DFT results

1. clean Ru(0001) surface, reaction Ta(NMe2)5 → Ta(NMe2)4* + NMe2* (Ta(NMe2)5 = pentakis(dimethylamido)tantalum) at a full inhibitor layer of acetylacetone (enol) (bound by Hacac → C5H7O2* + ½ H2; 2.5 per nm²), less one molecule per cell,, 1.57 nm² cell, gas at 10 Pa: transition-state theory on r2SCAN+rVV10 (remark: not checked against measurements; with estimated vibrations) log10 of the forward prefactor in s⁻¹ at 250 °C, with the adsorbed state as the initial state 9.0, log10 k_fwd (k_fwd in s⁻¹, adsorbed reactant) at 250 °C -16.5
2. α-cristobalite SiO₂(101) (Si-H coverage 4.9 nm⁻²), reaction SiMe3(NMe2) → SiMe3* + NMe2* (opening one of the surface's Si-O bonds; SiMe3(NMe2) = (dimethylamino)trimethylsilane), 1.63 nm² cell, gas at 10 Pa: transition-state theory on r2SCAN+rVV10 (remark: this method missed its lab check on sticking probabilities; with estimated vibrations) log10 of the forward prefactor in s⁻¹ at 250 °C, with the adsorbed state as the initial state 10.1, log10 k_fwd (k_fwd in s⁻¹, adsorbed reactant) at 250 °C -7.4
3. amorphous Si3N4 with 4.3 NH2 and 4.3 NH per nm², reaction N-H* + Hf(MeCp)2Me(OMe) → N-Hf(MeCp)2Me* + MeOH (Hf(MeCp)2Me(OMe) = methoxo(methyl)bis(methylcyclopentadienyl)hafnium) at a full inhibitor layer of acetylacetone (enol) (bound by Hacac + NH2* → C5H7O2* + NH3; 3.4 per nm²), 1.16 nm² cell, gas at 10 Pa: transition-state theory on r2SCAN+rVV10 (remark: not checked against measurements; from a constrained structure, not a true saddle; its edge-sharing tetrahedra may be unusually reactive; one patch of a glass that a learned potential made; the slab has a lower form; with estimated vibrations) log10 of the forward prefactor in s⁻¹ at 250 °C, with the adsorbed state as the initial state 9.8, log10 k_fwd (k_fwd in s⁻¹, adsorbed reactant) at 250 °C -71.3
4. a-Al₂O₃ with an OH site density of 7.2 sites/nm², reaction Hf(OiPr)4 → Hf(OiPr)3* + OiPr* (Hf(OiPr)4 = tetraisopropoxohafnium), 2.22 nm² cell, gas at 10 Pa: transition-state theory on r2SCAN+rVV10 (remark: this method missed its lab check on sticking probabilities; a higher saddle may lie on the way; an unconfirmed saddle; includes a surface proton's move; one patch of a glass that a learned potential made; other bonds change too; the saddle may be that of another motion; the slab has a lower form; with estimated vibrations) log10 of the forward prefactor in s⁻¹ at 250 °C, with the adsorbed state as the initial state 13.1, log10 k_fwd (k_fwd in s⁻¹, adsorbed reactant) at 250 °C 11.7
5. TiN (100), bare, reaction MoCp2H2 → MoH2(C5H5)* + C5H5* (MoCp2H2 = bis(cyclopentadienyl)dihydridomolybdenum) at a full inhibitor layer of butanethiol (bound by BuSH → C4H9S* + ½ H2; 5.6 per nm²), less one molecule per cell,, 1.78 nm² cell, gas at 10 Pa: transition-state theory on r2SCAN+rVV10 (remark: not checked against measurements; from a constrained structure, not a true saddle; the inhibitors move aside, over an unknown barrier; the reference layer relaxed to a lower form; with estimated vibrations) log10 of the forward prefactor in s⁻¹ at 250 °C, with the adsorbed state as the initial state 12.3, log10 k_fwd (k_fwd in s⁻¹, adsorbed reactant) at 250 °C -21.6
6. clean W(110) surface, reaction SiH2I2 → SiH2I* + I* at a full inhibitor layer of (dimethylamino)trimethylsilane (bound by SiMe3(NMe2) → SiC5H14N* + ½ H2; 2.0 per nm²), 1.48 nm² cell, gas at 10 Pa: transition-state theory on r2SCAN+rVV10 (remark: not checked against measurements; from a constrained structure, not a true saddle; the inhibitors move aside, over an unknown barrier; the top may be a constrained point on the way into the layer; with estimated vibrations) log10 of the forward prefactor in s⁻¹ at 400 °C, with the adsorbed state as the initial state 12.2, log10 k_fwd (k_fwd in s⁻¹, adsorbed reactant) at 400 °C 7.4
7. clean Cu(111) surface, reaction [C4H9S]* + RuCp2 → C5H5* + [C4H9S]Ru(C5H5) (RuCp2 = bis(cyclopentadienyl)ruthenium) at a full inhibitor layer of butanethiol (bound by BuSH → C4H9S* + ½ H2; 6.1 per nm²), 1.48 nm² cell, gas at 10 Pa: transition-state theory on r2SCAN+rVV10 (remark: not checked against measurements; a surface atom is drawn up, over an unknown barrier; an inhibitor lifts off the surface, over an unknown barrier; from a constrained structure, not a true saddle; its electronic state is in doubt; with estimated vibrations) log10 of the forward prefactor in s⁻¹ at 250 °C, with the adsorbed state as the initial state 12.7, log10 k_fwd (k_fwd in s⁻¹, adsorbed reactant) at 250 °C -39.1
8. a-HfO₂ with an OH site density of 6.7 sites/nm², reaction [C2H3O2]* + HfCp2Me2 → Me* + [C2H3O2]Hf(C5H5)2Me* (HfCp2Me2 = bis(cyclopentadienyl)dimethylhafnium) at a full inhibitor layer of acetic acid (bound by AcOH + OH* → C2H3O2* + H2O; 6.7 per nm²), less one molecule per cell,, 1.19 nm² cell, gas at 10 Pa: transition-state theory on r2SCAN+rVV10 (remark: not checked against measurements; an unconfirmed saddle; one patch of a glass that a learned potential made; with estimated vibrations) log10 of the forward prefactor in s⁻¹ at 250 °C, with the adsorbed state as the initial state 11.6, log10 k_fwd (k_fwd in s⁻¹, adsorbed reactant) at 250 °C -3.6
9. bare Mo(110), reaction Ru(tmm)(CO)3 → C7H5O3Ru* + H* (by C-H scission; Ru(tmm)(CO)3 = tricarbonyl(trimethylenemethane)ruthenium) at a full inhibitor layer of butylphosphonic acid (bound by BuPO3H2 → PC4H10O3* + ½ H2; 5.9 per nm²), less one molecule per cell,, 1.54 nm² cell, gas at 10 Pa: transition-state theory on r2SCAN+rVV10 (remark: not checked against measurements; from a constrained structure, not a true saddle; the inhibitors move aside, over an unknown barrier; the reference layer relaxed to a lower form; with estimated vibrations) log10 of the forward prefactor in s⁻¹ at 250 °C, with the adsorbed state as the initial state 10.6, log10 k_fwd (k_fwd in s⁻¹, adsorbed reactant) at 250 °C -40.8